formula; space group; method; bulk modulus B0 [GPa]
KAlSbH; R3m; PBEsol+D4; 29